Computed values

We ran r2SCAN+U on CsCuMo3O10 (space group P2_1/m, No. 11) and found that its calculated band gap is 0.97 eV. We ran DFT-r2SCAN on Ni2Si (space group P-62m, No. 189) and found that its bulk modulus is 216 GPa. In experiments on Ni2Si (orthorhombic Pbnm, Pnma), the bulk modulus is 147 GPa (x-ray diffraction). When Na2O7Si3 (space group Aem2, No. 39) is calculated with DFT-r2SCAN, the volume is 14.0 Å³ per atom. We ran r2SCANh on Zn16RuSi15N32 (space group P1) and found that its calculated band gap is 2.29 eV. When the (0001) facet of AlGeSe (space group P-3m1, No. 164) is calculated with r2SCAN+rVV10, the ionization potential is 4.46 eV. When La2InO2 (space group I4/mmm) is calculated with r2SCAN+rVV10, the net magnetic moment is 0.00 μB per atom. We ran HSEsol on GaMg3Te12Zn8 (space group P1, No. 1) and found that its volume is 29.4 Å³ per atom. When a hydrogen interstitial defect (H(i)) in ReSi4V (space group C2/m, No. 12) is calculated with DFT-r2SCAN, the binding energy of one added H atom is -1.39 eV, the volume that one added H atom takes up is 3.2 Å³ and the change of the cell's net moment with one H atom added is 0.00 μB. When the (100) facet of Nb6Ta7Te26 (space group Ama2, No. 40) is calculated with r2SCAN+rVV10, the surface energy is 0.15 J/m². We ran r2SCAN+rVV10 on the (110) facet of Cl4Li2Mg (space group Cmmm, No. 65) and found that its surface energy is 0.31 J/m². We ran DFT-HSE06 on K2MgS4Si (space group I-42m, No. 121) and found that its calculated band gap is 4.87 eV. We ran DFT-r2SCAN on AlLaN2 (space group P2_12_12_1, No. 19) and found that its volume is 13.9 Å³ per atom. When CuBe2AlTe4 (space group I-42m) is calculated with HSE06+D3, the calculated least direct gap is 2.38 eV, the calculated band gap with spin-orbit coupling is 1.99 eV, the density is 5.42 g/cm³ and the energy above competing phases is 21 meV/atom. We ran the study of a defect (r2SCAN, along one configuration coordinate) on As on Se's site in CsScSe2 (space group C2/c) and found that its room-temperature width of the acceptor's emission band is 0.40 eV and its defect's Huang-Rhys factor is 15.6. We ran r2SCAN+U on O7Si2Ti2 (space group P-1, No. 2) and found that its formation energy is -3.15 eV per atom. We ran DFT-HSE06 on O3RhTb (space group P2_1/m, No. 11) (remark: 4f levels left out) and found that its calculated least direct gap is 2.58 eV and its calculated band gap with spin-orbit coupling is 2.53 eV.